At the DFT-r2SCAN level, hexagonal ZrPd2Zn (P63/mmc) shows a magnetic moment per atom of 0.00 Bohr magnetons per atom.